Simulation summary

## ordered Rb$_{0.5}$Na$_{0.5}$Mg$_{0.75}$Cd$_{0.25}$Bi (#42)
PET-MAD-S 1.6 (machine-learned potential) results
ΔE$_f$: -0.52 eV/atom

## Ge$_7$Sb (#160)
PBEsol results
ΔE$_f$: 0.22 eV/atom